Computed values

crystal; space group; system; theory; remark; result; observed
ordered Hf0.5Ti0.5Si2; Amm2; (010) surface, 7.2 Å thick layer; PBE; -; surface energy σ 1.9 J/m2; -
Ge3Si5; Cm; neutral Ge-on-Si antisite (site 2 of 5), 32-atom cell; HSE06; -; "calculated maximum bandgap in the neighbourhood of the Fermi energy 1.127 eV; calculated highest occupied to lowest unoccupied eigenvalue gap 1.127 eV"; -
K2Te; Fm-3m; (111) surface, 14.3 Å film; HSE06@PBE; -; electron affinity χ 1.3 eV; -
GeSeSn4Te4; R3m; (11-20) surface, 8.8 Å thick layer; PET-OMAD-S (machine-learned potential); -; surface energy σ 0.3 J/m2; -
S3Sb2; Pnma; bismuth at the antimony position (3-fold site), 1/16 substitution; PBE+D3(BJ); -; "a-axis length 11.14 Å; b-axis lattice constant 3.850 Å; cell length c 10.93 Å; average distance from the dopant site to its 3 nearest neighbors 2.701 Å; change in cell volume per atom 0.290 %"; -
Mg2Zn2STe3; Cm; (010) surface, 6.4 Å film; PET-OMAD-S (machine-learned potential); -; surface energy σ 0.3 J/m2; -
Zr2CS MAX phase; P63/mmc; N substituting for C, 1 in 8; LDA; -; DOS near EF (about ±0.4 eV) 0.247 states/eV per atom; -
MgPb2Br6; P-31m; -; PET-MAD-S 1.6+D3(BJ) (machine-learned potential); -; "G_VRH 13.16 GPa; aggregate Young's modulus Y (VRH) 34.86 GPa; elastic constant C11 47.31 GPa; elastic constant C12 24.16 GPa; elastic constant C13 27.68 GPa; elastic constant C33 44.66 GPa"; -
Al3Cu2Ni2; C2/m; -; PBE; -; shortest interatomic distance 2.487 Å; -
AsCaFe2P; I4mm; (100) surface, 3.8 Å thick layer; LDA; doubtful; electron work function 4.4 eV; -
bcc Fe; -; (111) surface, 6.5 Å thick layer; PBE; -; surface energy σ 2.8 J/m2; Fe (Im-3m): mean surface energy 2 J/m²
AlGa2P3; I-4m2; (100) surface, 5.8 Å thick layer; HSE06@PBE; -; electron affinity χ 4.9 eV; -